Computed values

Q: What does DFT (PBE) give for cobalt telluride (Co₃Te₄) (Fd-3m, cubic)?
A: The volume per atom is 21.0 Å3/atom.

Task: estimate the PW91 result for sodium bismuth sulfide (NaBiS₂) (P4/mmm, tetragonal) (at 1 GPa).
Answer: volume per atom 22.9 Å3/atom

Task: estimate the DFT (PBE) result for aluminum chloride (AlCl₃) (P321, trigonal).
Answer: E_f -1.31 eV atom⁻¹
Experiment gives AlCl3 (C2/m) a formation enthalpy of -704.2 kJ/mol, or -1.825 eV/atom (298.15 K).

Task: estimate the PET-MAD-S 1.6 (machine-learned potential) result for copper bismuth chloride (CuBiCl₄) (R-3m, rhombohedral).
Answer: frequency of the lowest Γ-point optical mode (negative values denote imaginary frequencies) -86.99 cm^-1

Task: estimate the rev-vdW-DF2 result for NbMoSe2Te2 (P-6m2) (+2% biaxial strain in the (0001) plane).
Answer: DOS within ~0.2 eV of EF 0.567 states/eV per atom and ⟨σ∥⟩ (tension positive) 3.092 GPa

Q: What does DFT (PBEsol) give for tungsten molybdenum oxide (W₂MoO₉) (Cmmm, orthorhombic) ((010) in-plane biaxial strain of -4.5%)?
A: The volume per atom is 13.9 Å3/atom.

Q: What does DFT (PBE) give for terbium iron silicide (TbFe₃Si₂) (P6/mmm, hexagonal)?
A: The lattice parameter along the a axis is 5.146 Å and the lattice parameter c is 3.716 Å.

Q: What does PBE+U give for LuZn4FeO7 (P63/mmc)?
A: The largest single-site spin moment (m_max) is 4.320 μ_B.

Task: estimate the PET-OMat-S (machine-learned potential) result for TaOS (Cmmm, orthorhombic) (at 4 GPa).
Answer: volume per atom 15.2 Å3/atom

Q: What does DFT (PBEsol) give for yttrium nickel boride (YNi₄B) (P6/mmm, hexagonal) (+3% uniaxial strain parallel to [11-20])?
A: The volume per atom is 12.1 Å3/atom.

Q: What does PBE+D3(BJ) give for Sn₄Se₅S₃ (Cm, monoclinic)?
A: The min. S–1NN distance is 2.605 Å and the maximum first-shell S–neighbour separation r_max is 2.621 Å.

Q: What does DFT (LDA) give for magnesium rhodium arsenide (MgRhAs₂) (R3m, rhombohedral)?
A: The DOS within ~0.2 eV of EF is 0.542 states/eV per atom and the average Fermi velocity is 5.156 10⁵ m/s.